DFT results

| Compound | Symmetry | Case | Method | Result |
|---|---|---|---|---|
| tetragonal Zn₄Pd₃Ni | I4/mmm | - | r²SCAN | σ_abs/V for a small spherical nanoparticle in water at λ = 400–700 nm 25 μm²/μm³; σ_abs/V for a small spherical nanoparticle in water at λ = 700–1350 nm 5.5 μm²/μm³ |
| monoclinic ZnRb₂PH | P2₁/m | - | r²SCAN + SOC | energy separation of the spin-split valence bands 0.00 meV; linear spin-splitting coefficient for holes 0.00 eV Å; SOC-induced conduction-band spin splitting 0.00 meV; spin-splitting parameter α of the conduction band 0.00 eV Å |
| orthorhombic K₃IrC₆N₆ | Pbcn | - | r²SCAN shifted to the HSE06 gap | refractive index along the a axis at 589 nm 1.66; index of refraction along b at a wavelength of 589 nm 1.68; refractive index at 589 nm for light polarized along c 1.67 |
| monoclinic Ba₂MgO₆H₆ | P2₁/c | - | r²SCAN | energy above hull (E_hull) 0.0 meV per atom; atomization energy per atom 4.38 eV/atom; density 4.26 g cm⁻³ |
| monoclinic PtPdB | P2/m | - | r²SCAN | reflectance at 450 nm 44 %; reflectance at 550 nm 47 %; reflectance at 633 nm 49 %; reflectance at 650 nm 49 % |
| monoclinic In₂Ag₃Ca₂ | C2/m | - | r²SCAN | elastic constant C44 29.8 GPa; elastic constant C55 16.6 GPa; elastic constant C66 19.8 GPa; elastic constant C15 -1.3 GPa; elastic constant C25 0.9 GPa; elastic constant C35 3.3 GPa |
| triclinic C₁₆H₁₆BFeP | P-1 | - | r²SCAN+rVV10 | m_e* at 10° from [11−1] 10 mₑ; m_e* at 12° from [111] 20 mₑ; m_e* at 3° from [1−10] 30 mₑ |
| SrTiF6 | R-3m | - | r²SCAN | average volume per atom 12.9 A^3/atom |
| orthorhombic Zn₄Pd | Cmmm | - | r²SCAN | hyperbolic spectral bandwidth Δ(ħω) 0.00 eV; average interband contribution to Im(ε) in the 800–2500 nm range 29 |
| tetragonal Ga₂TeS₂ | I4₁md | - | r²SCAN+rVV10 | shear modulus μ 23.8 GPa; Young's modulus 57.4 GPa; negative ratio of transverse to axial strain 0.21; density 4.34 g cm⁻³; bulk modulus of elasticity 32.7 GPa; universal elastic anisotropy (A_U) 0.11 |
| orthorhombic NiMn₅ | Amm2 | - | r²SCAN | elastic constant C44 51.2 GPa; elastic constant C55 43.5 GPa; elastic constant C66 52.5 GPa |
| Y2Fe12As7 | P-6 | - | r²SCAN | net magnetic moment μ 0.00 μB per atom |
| cubic Pd₂₀Sr₃P₆ | Fm-3m | - | r²SCAN | plasma energy ħω_p 2.64 eV; v_F,rms 3.56 ×10⁵ m/s; interconnect figure of merit ρλ 27.3 ×10⁻¹⁶ Ω m² |
| tetragonal Cu₂BaF₈ | I422 | - | r²SCAN shifted to the HSE06 gap | n_⊥c (λ = 589 nm) 1.55; refractive index at 589 nm for light polarized along c 1.70 |
| monoclinic Ge₂Sb₂Te₅ | Cm | 121Sb Mössbauer spectroscopy | r²SCAN+rVV10 | ⟨δ⟩ relative to InSb -5.44 mm/s |
| tetragonal AuAgHf | I4mm | - | r²SCAN | imaginary part of the interband dielectric function at 3 eV 12; imaginary part of the interband dielectric function at 5 eV 11 |
| tetragonal InZnHf₂ | I4/mmm | - | r²SCAN | principal EFG component V_zz at the Hf site 14.3 ×10²¹ V/m²; asymmetry parameter of the electric field gradient at Hf 0.00; absolute value of the nuclear quadrupole coupling constant of hafnium 1166 MHz; highest Hf NQR frequency 250 MHz; principal EFG component V_zz at the Zn site -4.95 ×10²¹ V/m²; asymmetry parameter of the electric field gradient at Zn 0.00 |
| orthorhombic Au₂CaGeSe₄ | I222 | - | r²SCAN+rVV10 | energy above hull (E_hull) 68 meV per atom; atomization energy per atom 3.74 eV/atom; density 6.63 g cm⁻³; energy of formation including the spin-orbit interaction -0.638 eV/atom |
| TiRh5Ga4 | P4/mmm | - | r²SCAN | mean Bader basin volume V_Bader of Ti 9.7 Å3; mean Bader basin volume V_Bader of Rh 17.0 Å3; mean Bader basin volume V_Bader of Ga 10.8 Å3 |
| monoclinic C₂H₅BrN₆PbS | P2₁/c | - | r²SCAN+rVV10 | b-axis hole effective mass 2.6 mₑ; hole effective mass at 20° from the normal to the ab plane 10 mₑ; hole mass 11° off [10−1] 28 mₑ |
| tetragonal Al₈Fe₄Zr | I4/mmm | - | r²SCAN | minimum Fe–Fe interatomic distance 2.48 Å; d_NN(Fe–Al) 2.50 Å; d_NN(Zr–Al) 2.91 Å |
| hexagonal Ga₃Pt₂RuSc₃ | P-62m | 99Ru Mössbauer spectroscopy | r²SCAN | isomer shift (IS) at the Ru site relative to Ru metal -0.37 mm/s; Mössbauer quadrupole coupling of ruthenium 0.84 mm/s; principal EFG component V_zz at the Ru site 10.8 ×10²¹ V/m²; asymmetry parameter of the electric field gradient at Ru 0.00 |
| Ba2YbCmO6 | Fm-3m | - | r²SCAN | formation enthalpy -2.99 eV/atom |
| orthorhombic Al₃Au₂IrZr₂Hf | Amm2 | - | r²SCAN | electronic DOS at the Fermi energy 0.44 per eV per atom |
| monoclinic Pb₂LiB₅O₁₀ | P2₁/m | - | r²SCAN | average volume per atom 11.3 A^3/atom |
| rhombohedral RuV₃Ti₂ | R-3m | - | r²SCAN | hyperbolic spectral bandwidth Δ(ħω) 0.00 eV; average interband contribution to Im(ε) in the 800–2500 nm range 54 |
| tetragonal SnSrSe₂F | P4/nmm | - | r²SCAN | imaginary part of the interband dielectric function at 3 eV 6.4; imaginary part of the interband dielectric function at 5 eV 6.0 |
| rhombohedral Ga₃Zn₂Mg | R-3m | - | r²SCAN | hyperbolic spectral bandwidth Δ(ħω) 0.00 eV; average interband contribution to Im(ε) in the 800–2500 nm range 82 |
| Sc8P3NSe4 | R-3m | - | r²SCAN | Sc 3d partial density of states at the Fermi level per eV per Sc atom 0.67; P 3p partial density of states at the Fermi level per eV per P atom 0.059; N 2p partial density of states at the Fermi level per eV per N atom 0.044; Se 4p partial density of states at the Fermi level per eV per Se atom 0.073 |
| hexagonal Pd₂IrMg₃La₃ | P-62m | - | r²SCAN | unscreened intraband plasma energy 2.98 eV; minimum Drude plasma frequency over polarization directions 2.70 eV; ħω of the lowest plasmon 7.96 eV; plasmonic quality factor −ε_1/ε_2 at 633 nm 0.57; solar absorptance at zero transmittance 40 %; light transmittance τ_v of a 10 nm layer 40 % |
| BaSbS2F | P-1 | 121Sb Mössbauer spectrum | r²SCAN+rVV10 | ⟨δ⟩ relative to InSb -3.80 mm/s |
| monoclinic CoCaRbBr₅ | C2/c | - | r²SCAN+U+rVV10 | splitting between the top valence band and the next same-spin band 0.00 eV |